Formula  Space group  Case  Method  Remark  Result
Ta-Co-Ni compound TaCo2Ni  -  (100)-oriented film, about 9 Å thick, with Cu for the outermost Co  DFT-PBEsol  -  density of states within about 0.2 eV of the Fermi level 0.918 states/eV per atom; spin polarisation near the Fermi level -10.70 %; largest spin moment on one atom 0.579 μB
YAu3Ga2  C2/m  (110) surface, 8.5 Å film  DFT-PBEsol  -  surface energy 1.20 J/m²
Co-Al compound Co2Al3  #139  (001) surface, 14.1 Å film  DFT-PBEsol  -  density of states within about 0.2 eV of the Fermi level 0.376 states/eV per atom; spin polarisation near the Fermi level 38.59 %; largest spin moment on one atom 0.638 μB
Yb-Ag compound Yb5Ag3  #69  Yb-site Y (YYb) (9-fold site), 1 in 20  PET-OMat-S (machine-learned potential)  doubtful: it relaxed to a cell whose proportions differ from the given one's by over 8%  substitution energy 0.00 eV
Ag2GeS2Se(100)  #36  5.9 Å film  DFT-HSE06  -  surface energy 0.15 J/m²
Rh2Pt5  C2/m  (001) surface, 6.1 Å film  OFR2  -  work function 5.07 eV
orthorhombic BeSiN2  Pna21  Co substituting for Be, 1 in 8  DFT-r2SCAN  -  net spin moment of the cell 3 μB; largest spin moment on one atom 2.342 μB
Ga2BAs3(100)  #119  7.5 Å film  DFT-r2SCAN  -  electron affinity 4.46 eV
Ca-Rh-Al compound CaRh2Al2  #129  (100) surface, 4.3 Å film  DFT-r2SCAN  -  surface energy 1.35 J/m²
KRbCdCl2Br2  Cmcm  -  MS1  -  mean electron mass 0.49 electron masses
Ta3W2C5 (tantalum tungsten carbide)  #71  -  rMS-RPBEl  -  density of states within about 0.2 eV of the Fermi level 0.361 states/eV per atom
vanadium trioxide(11-20)  #148  7.2 Å film  DFT-PBEsol  -  ionization potential 4.37 eV